Calculated properties

According to PBE0-D3(BJ)//ωB97X-D3(BJ), the reactant complex of the gas-phase ligand exchange Mo(CH2CHCH2)Cp(CO)2 + Al(CH3)2Cl → MoCpCl(CO)2 + Al(CH2CHCH2)(CH3)2 (singlet) (remark: not checked against measurements) has an enthalpy at 298 K with respect to the infinitely separated reactants of -70.1 kJ mol⁻¹. At the optB86b-vdW level, a 6-layer stack of BN in Ab Ca Ab Bc Ab Bc stacking (sites lettered from the bottom, anions in capitals) (remark: not checked against measurements) shows a VBM relative to the vacuum level above of -5.769 eV and an energy of the conduction band bottom with the top-side vacuum level set to zero of -1.589 eV. At the DD-PBE0 on HSE06 geometries level, a N–S defect pair (N_O–S_O) in zinc oxide (charge 0, spin 1/2, about Cs symmetry, nucleus: Zn with 2 O at 1.95 Å, 1 N at 1.98 Å and 1 S at 2.26 Å, 1.98 Å from the atom with the most spin) shows a ⁶⁷Zn electric quadrupole coupling e²qQ/h of 17.7 MHz and a net spin within the atom's Voronoi cell of 0.037 electrons. At the r2SCAN+rVV10 level, a freestanding (1̄11)-oriented monoclinic ZrO₂ (P21/c) thin film with a thickness of 6 cation layers (bare, doped with 2 Dy for Zr and 1 O vacancy per 44 Å² cell, dopants in the outermost cation layer) (remark: not checked against measurements; the k-mesh can miss a band edge; 4f levels left out) shows an IE (dopant-side face) of 5.87 eV, a far-side ionization potential (IP) of 6.85 eV, an electron affinity (E_vac − E_C), near-dopant face of 1.97 eV, a depth of the conduction band minimum below the vacuum level of the far face of 2.95 eV and a calculated VBM–CBM gap (counting any surface states) of 3.9 eV. At the HSE06 on r2SCAN geometries level, an O atom (bonded to 3 In and 1 Zn; 3.15 Å from the defect) at an O vacancy (charge +2; the missing O was bonded to 3 In and 1 Zn; nearest metals In at 2.3 Å, In at 2.4 Å, In at 2.7 Å, Zn at 2.8 Å and Zn at 3.2 Å) in amorphous oxide of In and Zn in the atomic ratio 1:5 (remark: such values missed their lab check; a learned potential made the glass) shows a ¹⁷O C_Q of -2.55 MHz. According to HSE06//r2SCAN+rVV10, the (010) surface of α-MoO₃ with 5.4 HBr per nm² adsorbed on the clean surface (1.29 nm² cell) (remark: a rebuilt layer, which a real surface needn't reach; the slab may be too thin) has a vacuum level shift relative to the unmodified surface, referenced to the electrostatic potential deep in the slab of -0.55 eV. At the harmonic transition-state theory on RPBE//rev-vdW-DF2 level, the surface reaction SiH₃N(CH₃)₂_ad → SiH₂N(CH₃)₂_ad + H_ad on Si-terminated NiSi₂(111) in the presence of 8.7 coadsorbed Cl per nm² (1.15 nm² cell) (remark: the surface itself rearranges; the layer rearranges into a higher form than its reference, and a lower one may exist; may be too fast, as any rise to the separated fragments isn't counted) shows a log10 of the reactive sticking probability at 300 °C, assuming no blocking by the layer of -26.8. According to ωB97X-D3(BJ), the transition state of the gas-phase insertion HfF4 + SiHCl → Hf(SiHClF)F3 (singlet path, step 2 of 2) has a r(Hf–F) of the scissile bond of 2.61 Å, a Mayer bond order for the hafnium–fluorine bond that undergoes cleavage in the reaction of 0.12, a r(Hf–Si) for the bond made in the reaction of 2.65 Å, a Mayer bond order (MBO) of the Hf–Si bond created during the reaction of 0.87, a r(Si–F) for the bond made in the reaction of 1.67 Å and a Mayer bond order (MBO) of the Si–F bond created during the reaction of 0.91. According to r2SCAN+rVV10, a free-standing (001) film of 2 cation layers cut from tetragonal (P42/nmc) ZrO2 (indexed on a 3.6 × 3.6 × 5.2 Å cell, with 2 H2O taken up on each face per 26 Å² cell) (remark: not checked against measurements; it may have no barrier to the lower form; only metastable) has an energy with respect to the bulk monoclinic (P21/c) phase and isolated H₂O at 0 K of 50.1 meV per cation and an E − E_min (E_min: lowest energy found for this film) of 142 meV per cation. At the PBEsol on r2SCAN geometries level, Ga migration by the vacancy mechanism in NbSi2 [P6222] (on Si's site, paired with a vacancy of Si) (remark: the same calculation in r2SCAN missed its lab check) shows an activation energy of diffusion at a fixed vacancy concentration of 0.72 eV. At the rev-vdW-DF2 level, a bilayer of GaSe-type Ga2SeTe (Te-Ga-Ga-Se from the bottom) on SnSe2 in AbC AccA stacking (sites lettered from the bottom, anions in capitals, strained to a common lattice) (remark: not checked against measurements; rough, as the gap is nearly or fully closed) shows a ΔV (top vacuum − bottom vacuum) of 74.4 mV, a wavenumber of the rigid-layer shear mode of 16.0 cm-1 and a rigid-layer breathing mode frequency of 25.3 cm-1. According to r2SCAN+rVV10 on rescaled rev-vdW-DF2 geometries, P in a subsurface interstitial site of stepped Ir(211) (1.4 P atoms/nm², most stable site 2.15 to 4.3 Å deep) (remark: the same calculation in rev-vdW-DF2 missed its lab check on pure metals; metastable, as a structure with a displaced host atom lies over 1 eV lower) has an incorporation energy of P with μ_P = E(PH₃) − 3/2 E(H₂) (gas-phase molecules, negative when exothermic) of 2.92 eV and a relative energy vs. surface P of 5.79 eV. According to HSE06, a Sn–W defect pair (Sn_Hf–W_Hf) in monoclinic hafnium oxide [No. 14] (charge -1, spin 1/2, about C1 symmetry, nucleus: O with 1 W at 2.12 Å, 2 Hf at 2.14 to 2.21 Å and 1 Sn at 2.38 Å, 2.12 Å from the atom with the most spin) (remark: this charge is never the stable one; may be spin-contaminated) has a p-orbital spin population in the atom's PAW sphere of -0.040 electrons. According to HSE06 at r2SCAN's lattice, a C–C defect pair (C_Si–C_Si) in 3C-silicon carbide [No. 216] (3C polytype, charge +1, Cs symmetry) has an average C–C bond length over 3 neighbors, for the defect's C with the shorter nearest-C distance of 1.529 Å and a 4th shortest C-C bond at the defect site of 1.570 Å. At the LAK with a full core hole on r2SCAN geometries level, an O atom (neighbours Zn at 1.95 Å (which has 4 O), Zn at 1.96 Å (4 O), In at 2.10 Å (3 O), In at 2.51 Å (5 O); 2.86 Å from the defect) at an O vacancy (charge 0; the missing O was bonded to 1 In and 2 Zn; nearest metals In at 1.2 Å, Zn at 1.8 Å, Zn at 1.8 Å, In at 3.4 Å and Zn at 3.5 Å) in amorphous In-Zn oxide (In:Zn = 1:1) (1 eV broadening, energy scale calibrated to ZnO's measured peak) (remark: not checked against measurements; a learned potential made the glass) shows a maximum cross-section σ_max of the 1st of 5 O K-edge absorption peaks of 1.02 Mb, a peak absorption cross section at the oxygen K edge (2nd peak out of 5) of 0.77 Mb, an absolute height of the 3rd of 5 oxygen K-edge absorption peaks of 0.72 Mb, an oxygen K-edge X-ray absorption cross section at peak 4 of 5 of 0.43 Mb and an oxygen K-edge X-ray absorption cross section at peak 5 of 5 of 0.44 Mb. According to HSE06 on r2SCAN geometries, Si substituting for Ga at the As core of the Lomer edge dislocation in gallium arsenide [No. 216] (Burgers vector 1/2⟨110⟩, line along ⟨110⟩, glide plane (001), core structure: 5/7 ring, one defect per 16.0 Å of line) (remark: the same calculation in r2SCAN missed its lab check in Si; includes the potential of a charged line, which depends on the cell; the crystal between the cell's cores is strongly sheared) has a defect–dislocation interaction energy, attraction counted as positive, Fermi energy 0.28 eV above the valence band edge of 0.25 eV and a defect–dislocation interaction energy, attraction counted as positive, Fermi energy 0.69 eV above the valence band edge of 0.25 eV. According to r²SCAN, HfO₂:Ho (Pca2₁, 18.8% cation-site substitution, 4.69% of O sites vacant for charge balance) (stress-free, one quasi-random Hf26Ho6O61 cell) (remark: not checked against measurements; the polar phase is strongly distorted) has an a-axis lattice constant of 5.225 Å, a b-axis lattice parameter of 5.108 Å and a c-axis length of 5.133 Å. At the PW6B95-D3(BJ)//ωB97X-D3(BJ) level, the gas-phase ligand exchange Ti(CH3)2I2 + Al(CH3)3 → Ti(CH3)3I + Al(CH3)2I (remark: not checked against measurements; the saddle lies below the separated products; a lower saddle may exist; part of the path wasn't followed, so the barrier may be higher) shows an enthalpy of the singlet transition state relative to the separated reactants at 298 K of 11.3 kJ mol⁻¹. At the optB88-vdW//rev-vdW-DF2 level, SiH₃SiH₂ adsorbed on (111)-oriented, Ni/Si-terminated NiSi after prior adsorption of 6.9 Cl atoms per nm² (1.16 nm² cell) (remark: the same calculation in rev-vdW-DF2 missed its lab check on clean surfaces) shows an energy of formation from SiH₄(g) and H₂(g) of -0.58 eV and a shift in adsorption energy vs. the clean surface (positive if weaker) of 0.43 eV. At the LC-ωPBE-D3(BJ)/SMD//B3LYP-D4 with no outer waters level, the aqueous equilibrium [Bi(H2O)8]³⁺ + Br⁻ ⇌ [BiBr(H2O)7]²⁺ + H2O (remark: the same calculation in ωB97M-V/SMD missed its lab check; the method's mean absolute error on like measurements is 10.4 log units) shows a log₁₀ K_bind (25 °C) of 9.1. According to harmonic transition-state theory on RPBE//rev-vdW-DF2, the reaction Ru(tmm)(CO)3* → Ru(tmm)(CO)2* + CO* on Ru(10-15) precovered with 8.9 O per nm² (1.69 nm² cell, tmm: trimethylenemethane) (remark: the layer has a lower arrangement that the search missed; the barrier may be far too high, as the path may not begin at the reactant's lowest pose; the layer rearranges into a higher form than its reference, and a lower one may exist; the search may have missed a lower arrangement of the layer; may be too fast, as any rise to the separated fragments isn't counted) has a log10 of the reactive sticking probability at 300 °C, assuming no blocking by the layer of -10.6. According to transition-state theory with Eckart tunneling on PW6B95-D3(BJ)//ωB97X-D3(BJ), the gas-phase ligand exchange WH3Cl3 + SiH4 → WH4Cl2 + SiH3Cl (remark: not checked against measurements) has a log₁₀[k_∞(100 °C)/(cm³ molec⁻¹ s⁻¹)] of -22.2, a log₁₀[k_∞(200 °C)/(cm³ molec⁻¹ s⁻¹)] of -20.3, a log₁₀[k_∞(300 °C)/(cm³ molec⁻¹ s⁻¹)] of -19.0 and a log₁₀[k_∞(400 °C)/(cm³ molec⁻¹ s⁻¹)] of -18.1. At the HSE06 on r2SCAN geometries level, an O atom (bonded to 3 Ga; 3.82 Å from the defect) at interstitial H (charge -1; as a hydroxyl; nearest metals Ga at 2.5 Å, Ga at 2.5 Å, Ga at 2.6 Å, Ga at 2.6 Å and Ga at 2.9 Å) in amorphous oxide of In and Ga in the atomic ratio 1:5 (remark: such values missed their lab check; a learned potential made the glass; metals trap two of the electrons, and in HSE06 such forms are almost never as stable as charge +1; includes a lasting rearrangement of the glass) shows a ¹⁷O C_Q of 4.51 MHz. According to ωB97M-V/SMD//B3LYP-D4, the breaking of the silicon-silicon bond in SiH₂(SiH₃)-SiH₃ (a molecular model of silicon) by HF under aqueous conditions (6 further explicit waters, etchant at 1 mol/L, associative path) (remark: this method missed its lab check) has an electronic energy ΔE of the prereaction complex referenced to the free reactants of -23.3 kJ mol⁻¹, a ΔE_elec of TS1 (Si–F formation, 2 H transfers) vs. separated reactants of 25.2 kJ mol⁻¹, an E_elec rel. to isolated reactants (INT, adduct) of 14.8 kJ mol⁻¹, a ΔE_el of the second saddle point vs. separated reactants, Si-Si breaks and H transfer of 57.8 kJ mol⁻¹ and an E_el(product complex) − E_el(separated reactants) of -98.4 kJ mol⁻¹.